formula  symmetry  system  experimental value  theory  result
CaCu2MgN2  P-4m2  -  -  DFT (r2SCAN)  mass per unit volume 4.48 g/cc; E_compound − E_competing phases 57 meV per atom; E_coh per atom 4.06 eV/atom
monoclinic vanadium diarsenide  C2/m, monoclinic  -  -  DFT (r2SCAN)  mass per unit volume 6.95 g/cc; E_compound − E_competing phases 7 meV per atom; E_coh per atom 3.90 eV/atom; N(E_F) 0.13 per eV per atom
rhombohedral SiHS  R-3, rhombohedral  -  -  DFT (r2SCAN)  mass per unit volume 1.68 g/cc; E_compound − E_competing phases 53 meV per atom; E_coh per atom 3.66 eV/atom
monoclinic AlLi2NaF6  P21, monoclinic  non-spin-polarized  -  r2SCAN+rVV10  mass per unit volume 3.08 g/cc; E_coh per atom 4.81 eV/atom
rhombohedral CeNaCs2F6  R-3m, rhombohedral  -  -  r2SCAN+U  mass per unit volume 4.36 g/cc; E_compound − E_competing phases 36 meV per atom
orthorhombic VCaNaO4  Cmcm, orthorhombic  -  -  r2SCAN+rVV10  mass per unit volume 3.09 g/cc; E_compound − E_competing phases 10 meV per atom; E_coh per atom 5.68 eV/atom
tetragonal Be4YKN4  I4/mcm, tetragonal  -  -  r2SCAN+rVV10  mass per unit volume 3.14 g/cc; E_compound − E_competing phases 8 meV per atom; E_coh per atom 5.25 eV/atom
monoclinic NbAg2RbS4  C2/m, monoclinic  -  -  DFT (r2SCAN)  mass per unit volume 3.99 g/cc; E_compound − E_competing phases 43 meV per atom; E_coh per atom 3.93 eV/atom
V2Ni7Si  C2/m  -  -  DFT (PBE)  mass per unit volume 7.99 g/cc; E_compound − E_competing phases 23 meV per atom; E_coh per atom 5.18 eV/atom; N(E_F) 0.59 per eV per atom
orthorhombic molybdenum diphosphide  Cmc21, orthorhombic  -  -  DFT (PBE)  mass per unit volume 5.90 g/cc; E_compound − E_competing phases -42 meV per atom; E_coh per atom 4.97 eV/atom; N(E_F) 0.18 per eV per atom
hexagonal Ni2PSe  P-6m2, hexagonal  -  -  DFT (PBE)  mass per unit volume 6.68 g/cc; E_coh per atom 4.19 eV/atom; N(E_F) 0.64 per eV per atom
triclinic CeTlNa3O5  P-1, triclinic  non-spin-polarized  -  DFT (r2SCAN)  mass per unit volume 5.95 g/cc; E_coh per atom 4.41 eV/atom
tetragonal SnCo4Mn3  P4/mmm, tetragonal  -  -  DFT (PBE)  mass per unit volume 8.61 g/cc; E_compound − E_competing phases 18 meV per atom; E_coh per atom 4.40 eV/atom; N(E_F) 0.71 per eV per atom
cubic SnZr6Sb  Pm-3, cubic  -  -  DFT (r2SCAN)  mass per unit volume 7.36 g/cc; E_compound − E_competing phases 63 meV per atom; E_coh per atom 5.43 eV/atom; N(E_F) 1.27 per eV per atom
triclinic Be2MgH6  P-1, triclinic  -  -  DFT (r2SCAN)  mass per unit volume 1.00 g/cc; E_coh per atom 2.72 eV/atom
tetragonal Co2GeS4  P-42m, tetragonal  -  -  DFT (r2SCAN)  mass per unit volume 3.84 g/cc; E_coh per atom 4.04 eV/atom
cubic Fe2Co3Cd3O12  Ia-3d, cubic  -  -  r2SCAN+U  mass per unit volume 5.90 g/cc
Aurivillius-phase barium bismuth tantalate  I4/mmm, tetragonal  -  -  DFT (r2SCAN)  mass per unit volume 9.18 g/cc; E_compound − E_competing phases 16 meV per atom; E_coh per atom 5.99 eV/atom
orthorhombic PaAcO4  Pmmn, orthorhombic  -  -  DFT (r2SCAN)  mass per unit volume 9.68 g/cc; E_compound − E_competing phases 27 meV per atom; E_coh per atom 7.43 eV/atom
orthorhombic PdTh  Pnma, orthorhombic  -  -  DFT (PBE)  mass per unit volume 11.41 g/cc; E_compound − E_competing phases -35 meV per atom; E_coh per atom 5.76 eV/atom; N(E_F) 0.93 per eV per atom
NaB2F7  P1  -  -  DFT (r2SCAN)  mass per unit volume 2.12 g/cc; E_compound − E_competing phases 7 meV per atom; E_coh per atom 5.06 eV/atom
monoclinic Ag2GeS3  Cc, monoclinic  -  Ag2GeS3 (orthorhombic, Cmc21): density = 4.82 g/cm³ (experimental)  DFT (r2SCAN)  mass per unit volume 4.79 g/cc; E_compound − E_competing phases 7 meV per atom; E_coh per atom 3.37 eV/atom
LiNb3N4  Pnnm  -  -  DFT (r2SCAN)  mass per unit volume 6.98 g/cc; E_compound − E_competing phases -80 meV per atom; E_coh per atom 6.34 eV/atom; N(E_F) 0.058 per eV per atom
orthorhombic strontium bromide iodide  Pnma, orthorhombic  -  -  optB86b-vdW  mass per unit volume 4.96 g/cc; E_compound − E_competing phases -32 meV per atom